Simulation summary

ScAlN2 in P4/mmm, (110) surface, 17.2 Å film by DFT-PBEsol -> ionization energy 3.7 eV